Calculated properties

At the HSE06+SOC level, the CdS0.3125Se0.4375Te0.25–Zn0.3125Mg0.6875Se0.4375Te0.5625 heterointerface on GaSb(001) shows a CBM of Zn0.3125Mg0.6875Se0.4375Te0.5625 relative to CdS0.3125Se0.4375Te0.25 of 1.075 eV, a VBM of CdS0.3125Se0.4375Te0.25 relative to Zn0.3125Mg0.6875Se0.4375Te0.5625 of 0.169 eV, a computed bandgap of CdS0.3125Se0.4375Te0.25 of 1.248 eV and a computed bandgap of Zn0.3125Mg0.6875Se0.4375Te0.5625 of 2.491 eV. At the r2SCAN level, a BiSn gate on a-Al2O3 (remark: a learned potential made the glass) shows a workfunction of the detached gate metal of 4.100 eV and an ideal work of separation with unrelaxed surfaces of 0.341 J m-2. According to r2SCAN, a crystalline W3AlN4 gate on a-HfSiO4, with 2 interfacial O atoms per nm² (remark: a learned potential made the glass) has a workfunction of the detached gate metal of 5.113 eV and an ideal work of separation with unrelaxed surfaces of 1.408 J m-2. At the dielectric-dependent PBE0 level, a film of a-Be0.7B0.3O0.84N0.21 on GaN (remark: a learned potential made the glass) shows a computed energy gap of the insulator of 7.473 eV. At the r2SCAN with HSE06 band edges level, Ag3Sb on AlN(0001) (remark: this method failed its lab check) shows an Ec − EF at the interface of 2.09 eV and an EF − Ev at the interface of 3.52 eV. At the r2SCAN+rVV10 level, Cmcm Sr3Sn2O7(100) on Fd-3m Ge(100) shows an interfacial work of separation of 0.97 J m-2, a shortest interfacial contact distance of 2.01 angstrom and a dipole-induced potential shift at the interface of -3.59 eV. At the r2SCAN+rVV10 level, TiO2(100) [P42/mnm] on a ZnSe(100) substrate shows an interfacial work of separation of 0.28 J m-2, a shortest interfacial contact distance of 2.09 angstrom and a dipole-induced potential shift at the interface of -0.15 eV. At the r2SCAN+rVV10 with HSE06 band edges level, the cubic ZnS(110)/CuAlS2(110) heterojunction, fit 3 (remark: this method missed its lab check) shows a VBM of ZnS relative to CuAlS2 of -0.72 eV and a CBM of ZnS relative to CuAlS2 of -0.46 eV.